1. La3BiSe3 (lanthanum bismuth selenide) (C2/m): DFT-PBEsol mean atomic volume 35.4 A^3/atom
2. intermetallic VZn2Al (C2/m): DFT-PBEsol mean atomic volume 13.6 A^3/atom
3. intermetallic Hf3Zn2CdGa6 (C2/m): DFT-HSE06 mean atomic volume 17.1 A^3/atom
4. intermetallic IrPt3 (P4/mmm): DFT (LDA) mean atomic volume 14.5 A^3/atom
5. Hf2Bi (I4/mmm): PET-MAD-S 1.6 (machine-learned potential) mean atomic volume 23.5 A^3/atom
6. intermetallic RhPtIrAl3 (P4mm): DFT (LDA) mean atomic volume 13.4 A^3/atom
7. YAlCO (R-3m): DFT-r2SCAN mean atomic volume 13.4 A^3/atom
8. intermetallic CaAgZn2 (R-3m): r2SCAN+SOC mean atomic volume 21.3 A^3/atom
9. intermetallic AgCu5 (Pmmm): EAM (force field) mean atomic volume 13.1 A^3/atom
10. AgZn2AlSe2S2 (Fmm2): DFT-PBEsol mean atomic volume 21.5 A^3/atom
11. intermetallic CsNa2Bi (Pmmn): DFT-r2SCAN mean atomic volume 41.2 A^3/atom
12. Bi2ScInO (P4/mmm): DFT-HSE06 mean atomic volume 23.7 A^3/atom
13. Ti2InC MAX phase, +1.2% (10-10) biaxial strain: DFT-PBEsol mean atomic volume 14.9 A^3/atom
14. yttrium dialuminide (YAl2) (P6_3/mmc): DFT-HSE06 mean atomic volume 20.3 A^3/atom
15. CdZnGe2Bi4 (I-4), -3% biaxial strain in the (001) plane: DFT-r2SCAN mean atomic volume 32.4 A^3/atom
16. K2Ga2S2TeSe (Pm): PET-MAD-S 1.6 (machine-learned potential) mean atomic volume 32.9 A^3/atom